Ru$_2$TiSb [I4/mmm] / DFT-r2SCAN (remark: the magnetic order is undecided) / largest atomic moment 0.47 μB / magnetisation 0.19 T / size of the spin polarisation at Fermi level 89 % / lead of parallel spins over the best other order 2 meV per magnetic atom
NiInO$_3$ [R3] / r2SCAN+U / largest atomic moment 1.56 μB / magnetisation 0.22 T / lead of parallel spins over the best other order 16 meV per magnetic atom
cavoite (CaV$_3$O$_7$) / r2SCAN+U / largest atomic moment 0.71 μB / magnetisation 0.00 T / lead of parallel spins over the best other order -1 meV per magnetic atom
Ba$_7$Ir$_{12}$B$_{12}$ [R-3m] / DFT-r2SCAN (remark: the magnetic order is undecided) / largest atomic moment 0.02 μB / magnetisation 0.02 T / size of the spin polarisation at Fermi level 3 %
ScCoH$_3$ [Pm-3m] / DFT-r2SCAN / largest atomic moment 0.64 μB / magnetisation 0.00 T / size of the spin polarisation at Fermi level 0.0 % / lead of parallel spins over the best other order -25 meV per magnetic atom
Y3B2 [P-6m2] / DFT-r2SCAN (remark: the magnetic order is undecided) / largest atomic moment 0.30 μB / magnetisation 0.08 T / size of the spin polarisation at Fermi level 18 % / lead of parallel spins over the best other order 0.0 meV per magnetic atom
PtOsO$_4$ [Cmmm] / DFT-r2SCAN / largest atomic moment 0.67 μB / magnetisation 0.00 T / size of the spin polarisation at Fermi level 0.0 % / lead of parallel spins over the best other order -6.4 meV per magnetic atom
HgOs$_3$O$_9$ [P-3m1] / DFT-r2SCAN / largest atomic moment 0.43 μB / magnetisation 0.00 T / size of the spin polarisation at Fermi level 0.0 %
Li$_7$RuRh [P3m1] / DFT-r2SCAN / largest atomic moment 1.28 μB / magnetisation 0.00 T / size of the spin polarisation at Fermi level 0.0 % / lead of parallel spins over the best other order -18.5 meV per magnetic atom
Sc4B3C [Cmcm] / DFT-r2SCAN (remark: the magnetic order is undecided) / largest atomic moment 0.20 μB / magnetisation 0.05 T / size of the spin polarisation at Fermi level 20 % / lead of parallel spins over the best other order 0.0 meV per magnetic atom
La$_2$Sb$_3$Te [P4mm] / DFT-r2SCAN / largest atomic moment 0.26 μB / magnetisation 0.00 T / size of the spin polarisation at Fermi level 0.0 % / lead of parallel spins over the best other order -12 meV per magnetic atom
LuTc$_2$Si$_2$ [I4/mmm] / DFT-r2SCAN (remark: the magnetic order is undecided) / largest atomic moment 0.21 μB / magnetisation 0.07 T / size of the spin polarisation at Fermi level 29 % / lead of parallel spins over the best other order 1 meV per magnetic atom
MnBe$_3$ [P4/mmm] / DFT-r2SCAN / largest atomic moment 1.71 μB / magnetisation 0.00 T / size of the spin polarisation at Fermi level 0.0 % / lead of parallel spins over the best other order -14 meV per magnetic atom
Cs$_2$SnVBr$_6$ [Fm-3m] / r2SCAN+U+rVV10 / largest atomic moment 2.59 μB / magnetisation 0.00 T / lead of parallel spins over the best other order -2.9 meV per magnetic atom
NiCo$_2$TeO$_6$ [R3] / r2SCAN+U / largest atomic moment 2.59 μB / magnetisation 0.00 T / lead of parallel spins over the best other order -15 meV per magnetic atom
Ce$_3$B$_2$N$_4$ [Immm] / DFT-r2SCAN (remark: the magnetic order is undecided) / largest atomic moment 0.74 μB / size of the spin polarisation at Fermi level 0.0 %